We ran ωB97X-D3(BJ) on gaseous GaMe(NMe2)2⁺ (doublet, cation of: bis(dimethylamido)(methyl)gallium) and found that its minimum Hirshfeld fragment spin population ρs among the NMe₂ ligands is 0.02 and its highest Hirshfeld spin population ρ_spin on a single NMe₂ ligand is 0.95.